| Formula | Method | Remark | Conduction band offset ΔE_c (positive if lower in Ba₀.₅Sr₀.₅Hf₀.₂₅Sn₀.₇₅O₃) [eV] |
|---|---|---|---|
| junction between Ba₀.₅Sr₀.₅Hf₀.₂₅Sn₀.₇₅O₃ and Ba₀.₅Sr₀.₅Zr₀.₂₅Ti₀.₇₅O₃, coherently strained to (001)-oriented KTaO₃ | a dielectric-dependent hybrid with spin–orbit coupling | this method failed a lab check: barrier for electrons | -1.007 |